rhodium (100) surface, bare before adsorption, with 10.5 × 10¹⁴ F atoms/cm² adsorbed, simulation cell with a 1.15 nm² cross-section parallel to the surface / r2SCAN+rVV10 (remark: from a provisional projection; its electronic state is in doubt) / mean F-Rh ICOHP (added F bonded to 2 Rh) -2.25 eV / mean F-Rh bond order ICOBI (added F bonded to 2 Rh) 0.26